Computed values

| crystal | symmetry | system | functional | result |
|---|---|---|---|---|
| intermetallic TmMgGa | P-62m, No. 189 | - | HSE06 | intrinsic carrier conc. (T = 300 K) 3.2e+20 cm^-3; intrinsic carrier conc. (T = 600 K) 3.4e+20 cm^-3; intrinsic carrier conc. (T = 900 K) 4e+20 cm^-3 |
| Sr3TeSe2 | P-3m1, No. 164 | hole transport | HSE06+SOC | maximum S²σ/τ at 300 K 3.2 ×10¹⁰ W/(m K² s); maximum S²σ/τ at 600 K 7.7 ×10¹⁰ W/(m K² s); maximum S²σ/τ at 900 K 13 ×10¹⁰ W/(m K² s) |